Computed values

With ωB97M-V/SMD//B3LYP-D4, we obtain for aqueous-phase scission of the gallium–nitrogen bond in Ga(OH)<sub>2</sub>(H<sub>2</sub>O)-NHGa(OH)<sub>2</sub>(H<sub>2</sub>O) (a molecular model for GaN) by HBr (3 further explicit waters, etchant at 1 mol/L, its parts already together, a path on which the metal first binds the new group) (remark: this method missed its lab check; includes the metal's uptake of water; the metal may hold too few waters; forms with a further bridge, which can be much lower, were left out) a ΔG(separated reactants → reactant complex) at 25 °C of -28.0 kJ/mol, a Gibbs free energy of the first transition state (Ga-Br bond formation) relative to the separated reactants at 25 °C of -17.8 kJ/mol, a Gibbs free energy change from the separated reactants to the bond-intact intermediate bearing a new non-water ligand on the metal center at 25 °C of -46.0 kJ/mol, a free energy of the second transition state (Ga–N bond breaking) relative to the isolated reactants at 25 °C of 10.8 kJ/mol and a free energy of the product complex with respect to the isolated reactants at 25 °C of -60.1 kJ/mol.
Calculations on the aqueous cleavage of the In-O bond of In(OH)2(H2O)-OZn(OH)(H2O)2 (a cluster model of an oxide of In, Ga, Zn or Sn, such as IGZO or ITO) by acid hydrolysis with H3O⁺ (3 further explicit waters, etchant at 1 mol/L, hydrolysis) with ωB97M-V/C-PCM//B3LYP-D4 (remark: this method missed its lab check; includes the metal's uptake of water; the metal may hold too few waters; forms with a further bridge, which can be much lower, were left out) yield a ΔG(separated reactants → reactant complex) at 25 °C of -61.7 kJ/mol, a transition-state Gibbs energy with respect to the separated reactants (In–O scission, 25 °C) of -7.0 kJ/mol and a free energy of the product complex with respect to the isolated reactants at 25 °C of -23.4 kJ/mol.
With ωB97M-V/C-PCM//B3LYP-D4, we obtain for the reaction in which HF, acting with the H<sub>3</sub>O⁺ cation, splits the Al–O bond of Al(OH)<sub>2</sub>(H<sub>2</sub>O)–OSi(OH)<sub>3</sub> (a cluster model of aluminum silicate) in water (3 further explicit waters, etchant at 1 mol/L, its parts already together, a path on which the metal first binds the new group) (remark: this method missed its lab check; includes the metal's uptake of water; the metal may hold too few waters; forms with a further bridge, which can be much lower, were left out) a ΔG(separated reactants → reactant complex) at 25 °C of -47.9 kJ/mol, a G(TS1) − G(separated reactants) for Al–F bond formation with H transfer at 25 °C of -18.0 kJ/mol, a relative free energy ΔG of IM1 at 25 °C (bond still intact, new ligand other than water at the metal centre, separated reactants taken as zero) of -123.8 kJ/mol, a Gibbs free energy of TS2 (2 H transfers) relative to the separated reactants at 25 °C of -74.6 kJ/mol, a free energy of intermediate 2, with the bond unbroken and a new non-aqua ligand on the metal centre, relative to the isolated reactants at 25 °C of -82.5 kJ/mol and a Gibbs free energy of TS3 (Al-O bond cleavage) relative to the separated reactants at 25 °C of -32.7 kJ/mol.
Calculations on the oxidative attack of HO<sub>2</sub>⁻ on the Si–Si bond of the Si(SiH<sub>3</sub>)(OH)F–SiH<sub>3</sub> cluster model of Si in water (3 further explicit waters, etchant at 1 mol/L, multistep oxidation) with LC-ωPBE-D3(BJ)/SMD//B3LYP-D4 (remark: this method missed its lab check) yield a ΔG(separated reactants → reactant complex) at 25 °C of -23.9 kJ/mol, a first transition-state Gibbs energy referenced to infinitely separated reactants (silicon–oxygen bond formation and 2 hydrogen transfers, 25 °C) of 20.2 kJ/mol, a Gibbs free energy of the intermediate (adduct) relative to the separated reactants at 25 °C of -25.4 kJ/mol, a ΔG(isolated reactants → TS2) at 25 °C (Si-O forms while Si-Si and O-O break in TS2) of 10.3 kJ/mol and a free energy of the product complex with respect to the isolated reactants at 25 °C of -554.0 kJ/mol.
With r2SCAN-D4/SMD//B3LYP-D4, we obtain for the aqueous-phase reaction GeH(SiH<sub>3</sub>)<sub>2</sub>-GeH<sub>3</sub> + HF<sub>2</sub>⁻ (Ge–Ge cleavage, SiGe cluster model) (3 further explicit waters, etchant at 1 mol/L, direct path with no adduct) (remark: this method missed its lab check) a ΔG(separated reactants → reactant complex) at 25 °C of 27.9 kJ/mol, a G(TS1) − G(separated reactants) for Ge-F formation and Ge-Ge cleavage at 25 °C of 169.2 kJ/mol, a Gibbs free energy of the intermediate (bond cleaved, new group on the central atom) relative to the separated reactants at 25 °C of 148.5 kJ/mol and a free energy of the product complex with respect to the isolated reactants at 25 °C of 50.5 kJ/mol.
Calculations on the aqueous cleavage of the Si-Cl bond of SiH(SiH3)2-Cl (a cluster model of silicon after a halogen's etch) by HF (3 further explicit waters, etchant at 1 mol/L, associative path) with DLPNO-CCSD(T)/CBS//B3LYP-D4 plus ωB97M-V/SMD solvation (remark: this method missed its lab check) yield a ΔG(separated reactants → reactant complex) at 25 °C of 31.9 kJ/mol, a first transition-state Gibbs energy referenced to infinitely separated reactants (silicon–fluorine bond formation and 2 hydrogen transfers, 25 °C) of 44.2 kJ/mol, a Gibbs free energy of the intermediate (adduct) relative to the separated reactants at 25 °C of 16.0 kJ/mol and a free energy of the product complex with respect to the isolated reactants at 25 °C of 4.6 kJ/mol.
With r2SCAN-D4/SMD//B3LYP-D4, we obtain for Si-H bond cleavage in Si(SiH<sub>3</sub>)<sub>2</sub>(OH)-H (Si cluster model) by aqueous F⁻ (3 further explicit waters, etchant at 1 mol/L, associative path) (remark: this method missed its lab check) a ΔG(separated reactants → reactant complex) at 25 °C of 15.8 kJ/mol, a Gibbs free energy of the first transition state (Si-F bond formation) relative to the separated reactants at 25 °C of 42.6 kJ/mol, a Gibbs free energy of the intermediate (adduct) relative to the separated reactants at 25 °C of 34.3 kJ/mol, a ΔG(TS2) vs. separated reactants (Si-H breaks, 2 H transfers, 25 °C) of 63.1 kJ/mol and a free energy of the product complex with respect to the isolated reactants at 25 °C of -46.8 kJ/mol.
Calculations on Sn–O bond cleavage in Sn(OH)<sub>3</sub>-OSn(OH)<sub>3</sub> (a cluster model of SnO<sub>2</sub>) by HF<sub>2</sub>⁻ in aqueous solution (1 further explicit water, etchant at 1 mol/L, a path on which the metal first binds the new group) with r2SCAN-D4/SMD//B3LYP-D4 (remark: this method missed its lab check; includes the metal's uptake of water; the metal may hold too few waters; with so few waters the separated reactants lie too high, so the etchant seems too reactive; forms with a further bridge, which can be much lower, were left out) yield a ΔG(separated reactants → reactant complex) at 25 °C of -39.3 kJ/mol, a Gibbs free energy of the first transition state (Sn-F bond formation) relative to the separated reactants at 25 °C of -30.5 kJ/mol, a relative free energy ΔG of IM1 at 25 °C (bond still intact, new ligand other than water at the metal centre, separated reactants taken as zero) of -69.9 kJ/mol, a ΔG(separated reactants → TS2) at 25 °C (H transfer) of -65.7 kJ/mol, a free energy of intermediate 2, with the bond unbroken and a new non-aqua ligand on the metal centre, relative to the isolated reactants at 25 °C of -83.0 kJ/mol and a Gibbs free energy of TS3 (Sn–F bond formation with H transfer) relative to the separated reactants at 25 °C of -70.0 kJ/mol.